Task: estimate the r2SCAN-D4/SMD//B3LYP-D4 with no outer waters result for the reaction of [Fe(H$_2$O)$_6$]³⁺ with C$_3$H$_6$NO$_2$⁻ in water to give [Fe(C$_3$H$_7$NO$_2$)(OH)(H$_2$O)$_4$]²⁺ and H$_2$O (ligand, in any protonation state: L-alaninate) (remark: the same calculation in ωB97M-V/SMD missed its lab check; the method's mean absolute error on like measurements is 8.8 log units).
Answer: log10 of the binding constant at 25 °C 26.6

Q: What does LDA give for the layered Ruddlesden-Popper perovskite Sr$_4$Ti$_3$O$_{10}$ ((001) film at -2% biaxial strain, space group Cmce) (remark: not checked against measurements)?
A: The strain energy relative to the stress-free cell is 168.8 meV per formula unit and the mean in-plane stress (positive if tensile) is -6.5 GPa.

Task: estimate the r2SCAN+rVV10 result for the band of the O-H stretch of OH bonded to Ge (the higher in wavenumber of 2 such; one mode per cell) at the reacting site after the step O-H* + HfCl4 → O-HfCl3* + HCl on (2×1)-reconstructed Ge(100) surface with each dimer capped by one OH and one H and all OH on the same side of the row (1.3 nm² supercell) (remark: the product may have lower forms).
Answer: mean length of the stretching bonds 0.964 Å and Cartesian force constant between the bond's two atoms (along the bond) 49.1 eV/Å²

Task: estimate the ωB97M-V without VV10//ωB97X-D3(BJ) result for gaseous VCp (name: (cyclopentadienyl)vanadium).
Answer: dipole moment 1.57 D